Compound & Space group & Case & Method & Remark & Result \\
\hline
ordered AlSb$_{0.125}$As$_{0.875}$ & F-43m & lead atom occupying an aluminum lattice site, ordered alloy, 16e site, 4 As neighbours at a mean 2.48 Å, most favourable growth conditions, Δμ_Pb = -0.1 eV and Δμ_Al = -0.54 eV relative to the elements & r2SCAN with HSE06 band edges & not checked against measurements & E$_{form}$ at the VBM (q = +1) 0.49 eV; E$_{form}$ at the VBM (q = 0) 1.64 eV; E$_{form}$ at the VBM (q = -1) 3.29 eV; defect formation energy E^f for a mid-gap Fermi level 1.32 eV \\
ordered Sc$_{0.125}$Al$_{0.875}$N & Cm & boron atom occupying a nitrogen lattice site, alloy with ordered site occupancy, 2a crystallographic site with 4 adjacent aluminum atoms, 1.94 Å away on average, μ$_{i}$ set to the energy per atom of each pure element & HSE06 hybrid DFT & an unsure finite-size correction; not checked against measurements & E$_{form}$ at the VBM (q = +6) -2.50 eV \\